{"compound": "Ga3Y5", "space_group": "P4/ncc", "method": "r2SCAN", "CIE L*": 75, "a*": 5, "CIE 1976 b* coordinate": 18, "C*ab": 19}
{"compound": "Sn6ScCa", "space_group": "P4/mmm", "method": "r2SCAN", "CIE L*": 90, "a*": -1, "CIE 1976 b* coordinate": 3, "C*ab": 3}
{"compound": "IrScB4", "space_group": "Pbam", "method": "r2SCAN", "CIE L*": 70, "a*": 2, "CIE 1976 b* coordinate": -3, "C*ab": 3}
{"compound": "Bi2CuSr", "space_group": "I4/mmm", "method": "r²SCAN+rVV10", "CIE L*": 66, "a*": 23, "CIE 1976 b* coordinate": -1, "C*ab": 23}
{"compound": "Al4AgSr", "space_group": "Cmcm", "method": "r2SCAN", "CIE L*": 86, "a*": 1, "CIE 1976 b* coordinate": 0.00, "C*ab": 1}
{"compound": "Zn3Ni4Ti", "space_group": "Pmma", "method": "r2SCAN", "CIE L*": 80, "a*": -2, "CIE 1976 b* coordinate": 1, "C*ab": 2}
{"compound": "Zr3CS3", "space_group": "P21/m", "method": "r2SCAN", "CIE L*": 66, "a*": 2, "CIE 1976 b* coordinate": 1, "C*ab": 2}
{"compound": "Ca2AuZnN", "space_group": "P21/m", "method": "r2SCAN", "CIE L*": 67, "a*": 2, "CIE 1976 b* coordinate": -3, "C*ab": 3}